Simulation summary

According to r2SCAN+rVV10, dicarbonyl(methylcyclopentadienyl)(nitrosyl)molybdenum adsorbed on a full inhibitor layer of (dimethylamino)trimethylsilane (bound by SiMe3(NMe2) → SiC5H14N* + ½ H2; 2.0 per nm²), less one molecule per cell, on bare Mo(110) surface (supercell area of 1.54 nm²) (remark: the adsorbed molecule has taken so much charge that it has all but reacted) has a closest Mo···Mo contact between the adsorbed molecule and the surface of 2.70 angstrom.